Simulation summary

crystal	symmetry	case	functional	mean outward shift of the defect site's first shell of neighbours [Å]	largest shift of a host atom [Å]
Sc5In2AlN8	C222	neutral Sc vacancy (site 1 of 4), 48-atom cell	DFT-r2SCAN	0.157	0.219
monoclinic Al6GaAg2	C2/m	neutral Ga-on-Al antisite defect (GaAl) (next to 4 Ag, 7 Al and 1 Ga), 27-atom supercell	DFT-r2SCAN	0.012	0.071
monoclinic WTa5C6	C2/m	neutral vacant Ta site (VTa) (site 3 of 3), 36-atom supercell	DFT-r2SCAN	0.018	0.131
tetragonal RuNiLaGe2	I-4m2	neutral Ge-on-Ru antisite defect (GeRu), 25-atom supercell	DFT-r2SCAN	0.100	0.100